Calculated properties

* amorphous InGaZnO4 surface at a coverage of 6.9 OH per nm², N atom (bonded to H and 2 C, and to Ga of the surface; donating an H bond to O) of intact adsorbed HNMe2, adsorption density 0.86 nm⁻²: HSE06 ΔSCF on r²SCAN+rVV10 geometries (remark: not checked against measurements; one small patch, and a learned potential made the glass; the surface is metastable, as it has a lower form) core-level N 1s binding-energy shift (relative to N bonded to H and 2 C in gaseous HNMe2) 0.25 eV